Q: What does PBEsol give for SnAgPd<sub>2</sub> (P4/mmm, No. 123)?
A: The a-axis lattice constant is 4.163 Å, the unit-cell edge length c is 3.773 Å, the density is 11.16 g/cm3 and the mean nearest-neighbour distance is 2.809 Å.

Task: estimate the r²SCAN result for AuSrAs (P-6m2, No. 187) ((0001) biaxial strain, ε = +2.4%).
Answer: a-axis lattice constant 4.588 Å, unit-cell edge length c 12.70 Å, density 7.740 g/cm3, mean nearest-neighbour distance 2.888 Å, shortest Sr–X distance (X in the first shell) 3.359 Å and first-shell Sr bond distance (max.) 3.431 Å

Task: estimate the r²SCAN result for TiTa<sub>4</sub>Hf<sub>3</sub>Si<sub>4</sub> (Amm2, No. 38).
Answer: a-axis lattice constant 5.119 Å, b lattice parameter 8.853 Å, unit-cell edge length c 8.881 Å, density 11.71 g/cm3, mean nearest-neighbour distance 2.616 Å and shortest Ta–X distance (X in the first shell) 2.641 Å

Task: estimate the r²SCAN result for CsSbF<sub>4</sub> (cesium tetrafluoroantimonate) (C2, No. 5) (remark: doubtful: two programs disagree under PBEsol).
Answer: a-axis lattice constant 7.979 Å

Q: What does r²SCAN give for Cu<sub>3</sub>Sr<sub>2</sub>O<sub>5</sub> (Immm, No. 71) ((001) biaxial strain, ε = -0.75%)?
A: The a-axis lattice constant is 3.402 Å, the b lattice parameter is 3.888 Å, the unit-cell edge length c is 18.63 Å, the density is 6.008 g/cm3, the mean nearest-neighbour distance is 2.070 Å and the shortest O–X distance (X in the first shell) is 1.931 Å.

Q: What does PBEsol give for FeMnNbSc (P4<sub>2</sub>/mmc, No. 131) ((001) biaxial strain, ε = +1.5%)?
A: The a-axis lattice constant is 4.377 Å, the unit-cell edge length c is 6.008 Å, the density is 7.173 g/cm3, the mean nearest-neighbour distance is 2.655 Å, the shortest Mn–X distance (X in the first shell) is 2.655 Å and the first-shell Mn bond distance (max.) is 2.655 Å.

Q: What does PBEsol give for Al<sub>5</sub>Cu<sub>4</sub>Mn (P4/mmm, No. 123)?
A: The a-axis lattice constant is 2.966 Å, the unit-cell edge length c is 14.48 Å, the density is 5.787 g/cm3, the mean nearest-neighbour distance is 2.529 Å, the shortest Cu–X distance (X in the first shell) is 2.542 Å and the first-shell Cu bond distance (max.) is 2.966 Å.

Task: estimate the PBEsol result for CoAgPtNiAl4 (Pmmm).
Answer: a-axis lattice constant 2.878 Å, b lattice parameter 5.875 Å, unit-cell edge length c 6.264 Å, density 8.287 g/cm3 and mean nearest-neighbour distance 2.520 Å

Task: estimate the r²SCAN result for Cu<sub>2</sub>BeSiTe<sub>4</sub> (I-42m, No. 121).
Answer: a-axis lattice constant 5.811 Å, unit-cell edge length c 11.90 Å, density 5.572 g/cm3 and mean nearest-neighbour distance 2.517 Å

Q: What does r²SCAN give for BaScCuSe3 (Cmcm)?
A: The a-axis lattice constant is 4.065 Å, the b lattice parameter is 13.93 Å, the unit-cell edge length c is 10.25 Å, the density is 5.523 g/cm3, the mean nearest-neighbour distance is 2.616 Å and the shortest Sc–X distance (X in the first shell) is 2.723 Å.

Q: What does PBEsol give for Mn2AlSi (I4/mmm) (no spin)?
A: The a-axis lattice constant is 3.996 Å, the unit-cell edge length c is 5.651 Å, the density is 6.071 g/cm3 and the mean nearest-neighbour distance is 2.447 Å.

Task: estimate the PBEsol result for Ni<sub>2</sub>PdPtFe<sub>6</sub> (P4mm, No. 99) ((001) biaxial strain, ε = -4.5%).
Answer: a-axis lattice constant 2.530 Å, unit-cell edge length c 18.43 Å, density 10.61 g/cm3, mean nearest-neighbour distance 2.499 Å, shortest Ni–X distance (X in the first shell) 2.471 Å and first-shell Ni bond distance (max.) 2.530 Å

Task: estimate the PBEsol result for NbTaIn<sub>2</sub>O<sub>8</sub> (P2, No. 3) ((010) biaxial strain, ε = +1.2%).
Answer: a-axis lattice constant 4.903 Å, b lattice parameter 5.731 Å, unit-cell edge length c 5.220 Å, density 7.149 g/cm3, mean nearest-neighbour distance 1.967 Å and shortest Ta–X distance (X in the first shell) 1.907 Å

Task: estimate the HSE06+D3 result for GeBr<sub>4</sub> (tetrabromogermane) (I-42m, No. 121) (external pressure of 6 GPa).
Answer: a-axis lattice constant 5.069 Å, unit-cell edge length c 10.13 Å, density 5.002 g/cm3 and mean nearest-neighbour distance 2.254 Å

Q: What does r²SCAN give for CdZnCu<sub>2</sub>Pt<sub>4</sub>Sc<sub>8</sub> (P2/m, No. 10) ((001) biaxial strain, ε = -2.4%)?
A: The a-axis lattice constant is 7.879 Å, the b lattice parameter is 4.558 Å, the unit-cell edge length c is 8.244 Å, the density is 8.541 g/cm3, the mean nearest-neighbour distance is 2.763 Å and the shortest Pt–X distance (X in the first shell) is 2.754 Å.

Task: estimate the r²SCAN result for Cr<sub>2</sub>Mo<sub>3</sub> (P4/mmm, No. 123) (under uniaxial strain of -1.2% in the [001] direction).
Answer: a-axis lattice constant 3.045 Å, unit-cell edge length c 14.98 Å, density 9.364 g/cm3, mean nearest-neighbour distance 2.616 Å, shortest Mo–X distance (X in the first shell) 2.608 Å and first-shell Mo bond distance (max.) 3.200 Å

Q: What does r²SCAN give for low-temperature monoclinic barium bismuth oxide (P2<sub>1</sub>/c, No. 14)?
A: The a-axis lattice constant is 6.201 Å, the b lattice parameter is 6.162 Å, the unit-cell edge length c is 10.66 Å, the density is 7.879 g/cm3, the mean nearest-neighbour distance is 2.264 Å and the β (conventional cell) is 125.3 degrees.
Measurements on BaBiO3 (orthorhombic) find a density of 7.88 g/cm³.

Q: What does HSE06 give for NiRbCsCl<sub>5</sub> (Imm2, No. 44)?
A: The a-axis lattice constant is 7.189 Å, the b lattice parameter is 7.389 Å, the unit-cell edge length c is 9.869 Å, the density is 2.878 g/cm3 and the mean nearest-neighbour distance is 2.561 Å.

Task: estimate the r2SCAN+D3(BJ) result for 1T-hafnium(IV) telluride (under uniaxial strain of +0.8% in the [11-20] direction).
Answer: a-axis lattice constant 3.971 Å, unit-cell edge length c 6.744 Å, density 7.783 g/cm3, mean nearest-neighbour distance 2.876 Å, shortest Te–X distance (X in the first shell) 2.876 Å and first-shell Te bond distance (max.) 2.882 Å
When unstrained HfTe2 (octahedral, P-3m1) is measured, a = 3.949, c = 6.651 Å (metal-rich sample).

Task: estimate the r²SCAN result for Mo<sub>3</sub>CrV<sub>8</sub> (C2/m, No. 12) ((100) biaxial strain, ε = +1.5%).
Answer: a-axis lattice constant 8.601 Å, b lattice parameter 6.129 Å, unit-cell edge length c 6.677 Å, density 7.478 g/cm3, mean nearest-neighbour distance 2.573 Å and shortest V–X distance (X in the first shell) 2.543 Å

Task: estimate the r²SCAN result for Al<sub>5</sub>Mn<sub>2</sub>Sc (I4/mmm, No. 139) ((001) biaxial strain, ε = +0.8%).
Answer: a-axis lattice constant 4.007 Å, unit-cell edge length c 15.57 Å, density 3.848 g/cm3, mean nearest-neighbour distance 2.651 Å, shortest Al–X distance (X in the first shell) 2.590 Å and first-shell Al bond distance (max.) 2.926 Å

Q: What does r²SCAN give for Ca2Pd2Sn3Ge (Cm)?
A: The a-axis lattice constant is 11.07 Å, the b lattice parameter is 4.422 Å, the unit-cell edge length c is 7.279 Å, the density is 6.727 g/cm3, the mean nearest-neighbour distance is 2.802 Å and the β (conventional cell) is 91.65 degrees.

Q: What does r²SCAN give for Cu<sub>3</sub>Ge (tricopper germanide) (P6<sub>3</sub>/mmc, No. 194)?
A: The a-axis lattice constant is 5.236 Å, the unit-cell edge length c is 4.178 Å, the density is 8.814 g/cm3 and the mean nearest-neighbour distance is 2.573 Å.
As measured, Cu3Ge (P63/mmc) has a = 4.169, c = 7.499 Å (D0_18, phase stable above 636 C).

Task: estimate the r²SCAN result for Ta5VCr2 (I4/mmm) (+4.5% biaxial strain in the (110) plane).
Answer: a-axis lattice constant 4.440 Å, unit-cell edge length c 13.50 Å, density 13.28 g/cm3, mean nearest-neighbour distance 2.747 Å, shortest Ta–X distance (X in the first shell) 2.708 Å and first-shell Ta bond distance (max.) 3.622 Å